r2SCAN+SOC predicts that VZn3 (Pm-3m) has an electronic density of states near the Fermi level (within about 0.4 eV) of 0.491 states/eV per atom.
PET-OMAD-S (machine-learned potential) gives InGaAlN3 (P3m1) a stiffness matrix element C44 of 64.33 GPa, a VRH Poisson's ratio of 0.293 and an empirical Vickers hardness estimate of 11.82 GPa.
DFT-LDA predicts that the (110) facet of CsCl-type CoFe (5.9-Å-thick slab) (remark: doubtful) has a DOS spin polarization near EF of -56.79 %.
DFT (PBE) predicts that Heusler Ni2MnSn (Fm-3m) has a calculated E_gap of 0.00 eV.
DFT (PBE) gives InVO3 (R-3) an average electron effective mass of 3.08 mₑ.
PET-OMAD-S (machine-learned potential) predicts that the (10-10) facet of wurtzite ZnS (P63mc) (6.6-Å-thick slab) has an E_surf of 0.45 J/m2.
Stillinger-Weber (force field) predicts that ordered Zn0.5Hg0.5Te (P-4m2) has a V/N of 30.9 Å³ per atom.
DFT-LDA gives Sr2CaF6 (P-3m1) a V/N of 14.3 Å³ per atom.
DFT (PBEsol) predicts that CsRbCl2 (P4/mmm) has a V/N of 38.4 Å³ per atom.
DFT (PBE) gives Br substituting for S (6-fold site) in CuCrS2 (R3m) (1 in 14) (remark: doubtful: the moment doesn't fit the electron count, so bands are partly filled on this k-mesh) a total spin moment per cell of 21.51 μB and a largest on-site spin moment of 2.968 μB.
DFT (PBE) gives the (010) facet of ordered Ta0.5Nb0.5As0.5P0.5 (Imm2) (6.9-Å-thick slab) an electronic density of states near the Fermi level (within about 0.2 eV) of 0.528 states/eV per atom.
PBE+D3(BJ) gives NbWS3Se (Pmm2) an electronic density of states near the Fermi level (within about 0.4 eV) of 0.413 states/eV per atom.